First-principles data

transition-state theory on optB88-vdW//r2SCAN+rVV10 predicts that the reaction C4H9S* → C4H9* + S* at a full inhibitor layer of butanethiol (bound by BuSH → C4H9S* + ½ H2; 6.5 per nm²) on bare NiAl(110) (0.92 nm² cell) (remark: r2SCAN+rVV10 missed its lab check on layers' densities and losses; the products may lie far above their lowest places; with estimated vibrations) has a log10 of the reverse rate constant in s⁻¹ (250 °C) of 9.2.
rev-vdW-DF2//r2SCAN+rVV10 predicts that the reaction [O]* + Mo(cht)(CO)3 → [O]Mo(cht)(CO)2* + CO (Mo(cht)(CO)3 = tricarbonyl(cycloheptatriene)molybdenum) at a full inhibitor layer of acetic acid (bound by AcOH → C2H3O* + O* + ½ H2; 3.9 per nm²) on clean Mo(110) (1.54 nm² cell) (remark: not checked against measurements; from a constrained structure, not a true saddle) has a transition-state energy (relative to the separated reactants) of 0.68 eV and an activation barrier (from the adsorbed state) of 1.34 eV.
transition-state theory on r2SCAN+rVV10 predicts that the reaction HfCl4 → HfCl3* + Cl* at a full inhibitor layer of ethanol (bound by EtOH → C2H5O* + ½ H2; 6.7 per nm²), less one molecule per cell, on clean W(110) (1.48 nm² cell, gas at 10 Pa) (remark: not checked against measurements; from a constrained structure, not a true saddle; the inhibitors move aside, over an unknown barrier; the reference layer relaxed to a lower form; the top may be a constrained point on the way into the layer; with estimated vibrations) has a Arrhenius activation energy of the reaction from the adsorbed state (250 °C) of 0.39 eV and a log10 of the prefactor of the reaction from the adsorbed state in s⁻¹ (250 °C) of 11.6.
transition-state theory on ωB97M-V//r2SCAN+rVV10 predicts that the reaction O-H* + Ru(tmm)(CO)3 → O-Ru(CO)3(tmm·H)* (Ru(tmm)(CO)3 = tricarbonyl(trimethylenemethane)ruthenium) on aminated m-HfO$_{2}$(001) with 3.8 bridging NH$_{2}$/nm² and 3.8 bridging OH/nm² (1.06 nm² cell, gas at 10 Pa) (remark: r2SCAN+rVV10 missed its lab check on sticking probabilities; a lower path may exist; a lower, reacted state exists; crowded by its periodic images; the slab has a lower form; with estimated vibrations) has a log10 of the rate constant of the reaction from the adsorbed state in s⁻¹ (250 °C) of -12.4.
transition-state theory on r2SCAN+rVV10 gives MoO2Cl2 adsorbed on a full inhibitor layer of butanethiol (bound by BuSH → C4H9S* + H*; 3.6 per nm²), less one molecule per cell, on clean CoSi$_{2}$(111) terminated by a Si-Co-Si trilayer (1.10 nm² cell, gas at 10 Pa) (remark: not checked against measurements; with estimated vibrations) a log10 of the equilibrium fractional coverage by the intact molecule, ignoring reactions (400 °C) of 0.0.
r2SCAN+rVV10 predicts that the reaction O-[C4H12NSi]* + MoO2(acac)2 → O-MoO(acac)2(O[C4H12NSi])* (MoO2(acac)2 = bis(acetylacetonato)dioxomolybdenum) at a full inhibitor layer of bis(dimethylamino)dimethylsilane (bound by SiMe2(NMe2)2 + H* → SiC4H12N* + C2H7N; 1.8 per nm²) on amorphous Al2O3 with 7.2 OH per nm² (1.11 nm² cell) (remark: one patch of a glass that a learned potential made; the slab has a lower form) has a Bader charge of the reacting Si atom at the transition state of 3.12 e and a Bader charge of the reacting Mo atom at the transition state of 2.74 e.
transition-state theory on HSE06-D3(BJ)//r2SCAN+rVV10 predicts that H2 adsorbed on amorphous MoO3 with 4.1 OH per nm² (a model of molybdenum's native oxide), carrying the product of O-H* + Ru(EtCp)(dmpd) → O-Ru(EtCp)* + Hdmpd (1.46 nm² cell) (remark: not checked against measurements; one patch of a glass that a learned potential made; the precursor's own reaction is doubtful) has a Arrhenius activation energy of molecular desorption (250 °C) of 0.03 eV, a log10 of the rate constant of molecular desorption in s⁻¹ (150 °C) of 12.1, a log10 of the rate constant of molecular desorption in s⁻¹ (250 °C) of 12.2, a log10 of the rate constant of molecular desorption in s⁻¹ (350 °C) of 12.2 and a log10 of the rate constant of molecular desorption in s⁻¹ (450 °C) of 12.2.
transition-state theory on r2SCAN+rVV10 predicts that the reaction [C8H17S]* + HfCl4 → Cl* + [C8H17S]HfCl3 at a full inhibitor layer of 1-octanethiol (bound by OctSH → C8H17S* + ½ H2; 5.7 per nm²), less one molecule per cell, on clean Ru(0001) (1.57 nm² cell, gas at 10 Pa) (remark: not checked against measurements; from a constrained structure, not a true saddle; the products lie above the transition state; the reference layer relaxed to a lower form; the top may be a constrained point on the way into the layer; with estimated vibrations) has a log10 of the prefactor of the reaction from the adsorbed state in s⁻¹ (250 °C) of 12.1 and a log10 of the rate constant of the reaction from the adsorbed state in s⁻¹ (250 °C) of 1.9.